Simulation summary

At the HSE06 level, In incorporated on the Ge sublattice (site 3 of 3) in Sr$_2$Pt$_3$AgGe$_4$ [C222] (1 out of 12) shows an electronic density of states near the Fermi level (within about 0.4 eV) of 0.351 states/eV per atom.
At the r2SCAN level, Pt incorporated on the Co sublattice in Co$_2$AlSi$_2$ [P$\bar{3}$m1] (1 out of 12) shows a unit-cell edge length a of 3.918 angstrom, a lattice constant c of 4.629 angstrom, an average bond length at the dopant site (11 nearest neighbors) of 2.564 angstrom and an atomic volume change ΔΩ/Ω$_0$ of 2.295 %.
At the PBEsol+D3 level, a (100) slab of MgCu$_2$GeSe$_4$ [I$\bar{4}$2m] (8.6 Å thick) shows a theoretical minimum vertical band gap of 1.054 eV.
At the HSE06 level, Si$_6$CGe$_5$ [C2] shows a theoretical band gap of 0.75 eV.
At the r²SCAN+SOC level, Sc$_{10}$Sb$_3$As$_5$Se$_2$ [Pm] (remark: doubtful: it includes the strain energy of another functional's geometry) shows an energy relative to the composition-weighted average of Sc$_5$Sb$_4$Se and Sc$_5$As$_4$Se in their I4/m forms of 27.14 meV atom⁻¹.
At the r2SCAN level, Hf2MoZn2 [Cmmm] shows a theoretical band gap of 0.00 eV.
According to PET-MAD-S 1.6 (machine-learned potential), a neutral Ta vacancy in TaSn3S2Se6 [P3m1] (48-atom cell, from the pure elements) (remark: doubtful: it includes the strain energy of another functional's geometry) has a formation energy E$_f$ of 3.15 eV.
According to r²SCAN+SOC, Ta incorporated on the Cd sublattice in stannite copper cadmium germanium selenide (1 out of 4) has a substitutional energy of 1.48 eV.
According to r2SCAN, BaSr3Sb2O [I4mm] has an electron band mass of 0.23 m0.
According to PET-OMat-S (machine-learned potential), Ca2Rh [I4/mcm] has an enthalpy of formation of -0.34 eV/atom.
According to r²SCAN-L, Sb incorporated on the Ru sublattice in Ru$_2$Al$_3$ [I4/mmm] (1 out of 10) (remark: doubtful: the average over energy may be far from the value at the Fermi level itself, and can even change the other way) has an electronic density of states near the Fermi level (within about 0.4 eV) of 0.294 states/eV per atom.
According to LDA, a (010) slab of CoPTe [P2$_1$/c] (5.8 Å thick) (remark: doubtful: it includes the strain energy of another functional's geometry) has a γ$_{surf}$ of 1.32 J m-2.
At the HSE06 level, Y$_4$C$_5$ [Pbam] shows an electronic density of states near the Fermi level (within about 0.4 eV) of 0.274 states/eV per atom.
According to PBEsol, a neutral Pd-site vacancy (site 2 of 2) in Ti$_4$VPd$_3$ [P4/mmm] (supercell of 32 atoms) has an average outward movement of the atoms coordinating the defect site of -0.033 angstrom and a largest atomic shift in the host crystal of 0.120 angstrom.
At the r²SCAN+rVV10 level, a (010) slab of CoNi$_5$ [Cmmm] (10.4 Å thick) shows a γ$_{surf}$ of 2.85 J m-2.
According to r²SCAN+rVV10+SOC, a (110) slab of Cs$_2$Al$_2$P$_2$S [C2/m] (11.2 Å thick) has an ionisation energy of 3.34 eV.